{"compound": "tetragonal intermetallic Pt2AgZn", "space_group": "P4/mmm, #123", "system": "Au_Ag center, substitution level 1/8", "method": "PET-MAD-S 1.6 (machine-learned potential)", "substitution energy [eV]": 0.08}
{"compound": "GaB5As6", "space_group": "Cm", "system": "Si substituting for As (site 5 of 6), 1 in 18", "method": "DFT-PBEsol", "remark": "doubtful: it includes the strain energy of another functional's geometry", "substitution energy [eV]": 0.20}
{"compound": "Y2GeSiO7", "space_group": "Cm", "system": "Cl substituting for O (site 5 of 5), 1 in 21", "method": "DFT-PBE", "remark": "doubtful", "substitution energy [eV]": 4.95}
{"compound": "orthorhombic ordered Si0.125Ge0.875", "space_group": "Amm2, #38", "system": "Al_Ge center (site 4 of 5), substitution level 1/28", "method": "DFT-PBEsol", "substitution energy [eV]": 0.30}
{"compound": "monoclinic ordered Ge1.5Si1.5N4", "space_group": "Pm, #6", "system": "S_N center (site 7 of 8), substitution level 1/16", "method": "DFT-PBE", "substitution energy [eV]": 3.39}
{"compound": "trigonal SnPt3S6Se2", "space_group": "P3m1, #156", "system": "Cl_Se center (site 2 of 2), substitution level 1/6", "method": "DFT (LDA)", "remark": "doubtful: it includes the strain energy of another functional's geometry", "substitution energy [eV]": 0.02}
{"compound": "rhombohedral lithium hexafluoroarsenate", "space_group": "R-3, #148", "system": "Sn_As center, substitution level 1/4", "method": "DFT-PBEsol", "remark": "doubtful: two programs disagree under PBEsol", "substitution energy [eV]": 1.75}
{"compound": "hexagonal tantalum molybdenum selenide TaMoSe4", "space_group": "P-6m2, #187", "system": "Cl_Se center (next to 3 Ta), substitution level 1/16", "method": "PBE+D3(BJ)", "substitution energy [eV]": -0.96}
{"compound": "trigonal SnSSe", "space_group": "P3m1, #156", "system": "As_Se center (site 2 of 3), substitution level 1/12", "method": "PET-OMat-S+D3(BJ) (machine-learned potential)", "substitution energy [eV]": 1.46}
{"compound": "rhombohedral InAlPSb", "space_group": "R3m, #160", "system": "S_Sb center, substitution level 1/7", "method": "DFT-PBEsol", "substitution energy [eV]": -1.12}
{"compound": "NbMoAs2", "space_group": "P-3m1", "system": "Ge substituting for As (site 2 of 2), 1 in 16", "method": "LAK", "remark": "doubtful: it includes the strain energy of another functional's geometry", "substitution energy [eV]": 0.47}
{"compound": "trigonal vanadium cobalt silicide VCo2Si6", "space_group": "P-3m1, #164", "system": "Sn_Si center (next to 1 Co, 3 Si and 3 V), substitution level 1/24", "method": "DFT-PBE", "substitution energy [eV]": 1.08}